According to PBEsol, a neutral Se antisite on the Sb site in NaSbSeTe (R3m) (28-atom simulation cell) (remark: doubtful) has a net spin magnetization integrated over the cell of 0.499 μB and a largest on-site spin moment of 0.108 μB.

At the LDA level, a neutral Rh-on-Sc antisite in B2 ScRh (Pm-3m) (32-atom cell, Rh-rich) (remark: doubtful: it includes the strain energy of another functional's geometry) shows a formation energy E_f of 0.55 eV.

According to LDA, the (100) surface plane of θ-Al2O3 (C2/m) (t_film = 11.6 Å) has a specific surface energy of 0.93 J/m². Measurements on Al2O3 (phase not stated) find a mean surface energy of 0.905 J/m² (polycrystal).

According to PET-OMat-S (machine-learned potential), TiNiGe (Pnma) has a heat of formation of -0.66 eV atom⁻¹.

According to HSEsol, the (010) surface plane of InSc2BN4 (Cm) (t_film = 5.2 Å) (remark: doubtful: the cells may differ in a second way, such as a distortion that only some of them made, so their differences needn't come from the stated change) has an electron affinity of 3.00 eV.

According to LDA, a nanosheet of PdPtBr2Cl2 (remark: doubtful: it includes the strain energy of another functional's geometry) has a mixing enthalpy ΔH_mix with respect to PdPtCl4 and PdPtBr4 in the same 2D structure of 1.629 meV atom⁻¹.

At the HSEsol level, Pb4SnS4Se (I4mm) shows a calculated direct band gap of 0.641 eV.

According to PBE, a neutral Na vacancy in NaH (I4/mmm) (under +1% of biaxial strain in the (001) plane, 32-atom cell) has an average outward displacement of the defect's nearest neighbors of 0.174 Å and a max. displacement of host atoms of 0.185 Å.